a-HfO2 on a-SiO2, O vacancy with added H (charge +3; 0.9 Å into the amorphous HfO2 from the interface; nearest its centre are H at 0.0 Å, O at 1.0 Å and O at 2.3 Å) in a stack by PBEsol on HSE06 geometries (remark: atoms' shifts narrowly missed their lab check; one small model of the interface; includes a wider rearrangement of the stack; atoms move off their sites; the passivant doesn't stay bonded at the defect) -> initial-state O 1s binding-energy shift caused by the defect (one atom 2.9 Å from the defect's centre) 0.30 eV, initial-state O 1s binding-energy shift caused by the defect (one atom 3.3 Å from the defect's centre, the lower in value of 2 sorts there) 0.15 eV, initial-state O 1s binding-energy shift caused by the defect (one atom 3.3 Å from the defect's centre, the higher in value of 2 sorts there) 0.90 eV, initial-state Si 2p binding-energy shift caused by the defect (one atom 3.3 Å from the defect's centre) 0.57 eV, initial-state O 1s binding-energy shift caused by the defect (one atom 3.4 Å from the defect's centre) 0.37 eV, initial-state O 1s binding-energy shift caused by the defect (one atom 3.5 Å from the defect's centre) -0.04 eV